crystal  system  theory  remark  spin splitting at the top of the valence band (E_minority − E_majority) [eV]
3C-SiC (F-43m) with In on 3.7% of the C sites (1.8×10²¹ cm⁻³)  periodic array of neutral dopants, at the undoped r2SCAN lattice, no spin-orbit coupling  DFT (r2SCAN)  not checked against measurements  0.009